DFT results

PBEsol on r2SCAN geometries predicts that Ge migration by the vacancy mechanism in RuTi [Pm-3m] (on Ru's site, paired with a vacancy of Ru) (remark: not checked against measurements; an upper bound; activation energies built on it missed their lab check) has a migration barrier (in all three dimensions) of 4.23 eV and a top of the highest hop in which the guest moves (above the lowest guest-vacancy pair) of 3.15 eV.
DFT (r2SCAN) gives decohesion at a (100) layer of yttrium atoms substituting for copper in Cu [Fm-3m] (yttrium sheet concentration 3.92/nm², equivalent to 1 in every 4 primitive planar cells, neutral supercell, to be split at an interlayer distance of 1.79 Å, Y in the still intact crystal) a Bader charge of Y of 1.47 e and a shortest Y-Cu distance of 2.527 Å.
RPBE//rev-vdW-DF2 predicts that Ni(CH2CHCH2)Cp adsorbed on Al/Ni-terminated NiAl(110) precovered with 3.0 (Cp) per nm² (1.64 nm² cell) (remark: the same calculation in rev-vdW-DF2 missed its lab check on clean surfaces) has a formation energy (against Ni(CH2CHCH2)Cp(g)) of 0.38 eV.
TASK on r2SCAN+rVV10 geometries predicts that a shorted capacitor of polar (Pca21) Hf0.5Zr0.5O2 (001) between W(110) electrodes (8 cation planes thick, ordered alloy, bcc W strained to fit the film, abrupt single-domain model, polarization counted from cubic fluorite, with Mo in place of the metal of the electrode's first plane at its top interface, polarized away from the top interface) (remark: the same calculation in HSE06 missed its lab check) has an electron barrier (interface that the polarization points away from) of 1.95 eV, an electron barrier (interface that the polarization points toward) of 2.40 eV, a hole barrier (interface that the polarization points away from) of 3.40 eV and a hole barrier (interface that the polarization points toward) of 2.95 eV.
hybrid DFT (HSE06) predicts that the F_{O}–Y_{Hf} pair in HfZrO₄ [Pc] (polar orthorhombic phase, Hf and Zr in alternate (001) planes, charge -1, spin 1/2, on the O site with 1 Hf and 2 Zr at a mean 2.11 Å, about C1 symmetry, nucleus: Hf with 7 O at 2.05 to 2.25 Å, 3.23 Å from the atom with the most spin) (remark: this charge is never the stable one) has a net spin on the atom (in its Voronoi cell) of 0.086 electrons, a net p spin on the atom (in its PAW sphere) of 0.002 electrons and a net d spin on the atom (in its PAW sphere) of 0.067 electrons.
DD-r2SCAN gives F_{Te} in zinc-blende CdTe [F-43m] (energetically preferred configuration in each charge state) (remark: not checked against measurements) a relaxation volume (charge +1, Fermi level at the valence band top) of 4.9 Å³, a relaxation volume (charge +1, Fermi level at the conduction band bottom) of 18.3 Å³, a slope of the formation energy with tensile biaxial strain in the (001) plane (charge +1, Fermi level at the valence band top, minimum over orientations) of -21 meV/%, a slope of the formation energy with tensile biaxial strain in the (001) plane (charge +1, Fermi level at the valence band top, maximum over orientations) of 17 meV/%, a slope of the formation energy with tensile strain under uniaxial stress along [110] (charge +1, Fermi level at the valence band top, minimum over orientations) of -16 meV/% and a slope of the formation energy with tensile strain under uniaxial stress along [110] (charge +1, Fermi level at the valence band top, maximum over orientations) of 33 meV/%.
DFT (r2SCAN) gives an O atom (bonded to 3 Ga; 2.64 Å from the defect) at an O vacancy holding one H (charge +1; as H on metal; the missing O was bonded to 3 Ga; nearest metals Ga at 1.7 Å, Ga at 1.8 Å, Ga at 2.6 Å, Ga at 3.3 Å and Ga at 3.4 Å) in amorphous gallium zinc oxide with an atomic Ga:Zn ratio of 5:1 (remark: such values missed their lab check; a learned potential made the glass; includes a lasting rearrangement of the glass) a quadrupole coupling C_Q of ¹⁷O of 2.95 MHz and a field-gradient asymmetry η of 0.83.
optB88-vdW on rev-vdW-DF2 geometries predicts that an ordered monolayer of the phosphonic acid C4H11O3P (R-PO(OH)2 → RPO3H* + H*, R = butyl, H* on a surface anion) on bare tetragonal SrTiO3(001), SrO-ended (3.3 × 10¹⁴ molecules/cm², 1 per cell) (remark: this kind of calculation missed its lab check; such changes were mostly too negative; protons moved, so the layer isn't quite the equation's product) has a change in work function on coating (the step in the vacuum level, with no band bending) of 2.74 eV.
DFT (r2SCAN) predicts that Na diffusing interstitially in HfB₂ [P6/mmm] has a Bader charge of Na (in the lowest state) of 0.66 e, a magnetic moment of Na (in the lowest state) of 0 μB, a relaxation volume (in the lowest state) of 16.9 Å³, a shortest Na-B distance (in the lowest state) of 2.04 Å and a shortest Na-Hf distance (in the lowest state) of 2.14 Å.
DFT (r2SCAN) predicts that Rh on Mg's site in MgO [Fm-3m] (net spin 1 μB at charge +2 and 0 μB at charge +1) (remark: from an extrapolated curve; such values missed their lab check) has a relaxation energy (charge +2, from the geometry of charge +1) of 0.92 eV and a Huang Rhys factor (charge +2, from the geometry of charge +1) of 12.
RPBE//rev-vdW-DF2 gives the reaction Al(C2H5)(acac)* → Al(acac)* + C2H5* on Al/Cu-terminated η2-CuAl(001) (axes b < c < a) (acac: acetylacetonate) (remark: this method puts whole depositions too far uphill) a reaction energy (each species adsorbed separately) of 0.63 eV.
DFT (r2SCAN) predicts that interstitial O at the (112)[1-10] symmetric tilt grain boundary in C11b MoSi2 (1.22 solute atoms/nm²) has a shortest O-Mo distance of 2.07 Å and an expansion normal to the boundary, relative to the clean one of 0.04 Å.